Computed values

compound & symmetry & system & functional & remark & magnetic moment [Bohr magnetons per atom] & lab value \\
\hline
FeNaCs$_2$Cl$_6$ double perovskite & No. 225 & under +2.25% shear between [001] and [110] & mBEEF & - & 0.50 & - \\
cubic FeRuTiSc & No. 216 & lattice parameters set to ScZrRuFe values & LDA & - & 0.08 & - \\
BaVNiP2 & I-4m2 & -0.8% biaxial strain in the (110) plane & PBEsol & - & 0.19 & - \\
CsCl-type PdMn & - & - & r2SCAN & not the ground state & 2.28 & - \\
SrMn2Sb2 & P-3m1 & -1% biaxial strain in the (0001) plane & HISS & not the ground state; doubtful: it relaxed to a cell whose proportions differ from the given one's by over 8% & 2.00 & - \\
rhombohedral NiCN$_2$ & No. 166 & - & AM05 & - & 0.00 & - \\
Cu3Au-type Mn$_3$Ge & - & biaxially strained by -1% in the (001) plane & r2SCAN & - & 2.33 & unstrained Mn3Ge (D0_22, I4/mmm): saturation moment per atom 0.23 μB (298 K, composition Mn3.4Ge) \\
trigonal Bi$_2$Eu$_3$ & No. 164 & - & PBEsol+D3(BJ)+U+SOC & - & 4.19 & - \\